Simulation summary

r2SCAN on HSE06 geometries predicts that the V_N–Y_Al center in wurtzite AlN (P63mc, No. 186) (charge -2, spin 1/2, about Cs symmetry, nucleus: Al with 3 N at 1.93 to 1.99 Å, 2.84 Å from the atom with the most spin, mean of 2 alike) has a ²⁷Al nuclear quadrupole coupling constant (NQCC) of -7.01 MHz and a net spin within the atom's Voronoi cell of 0.171 electrons.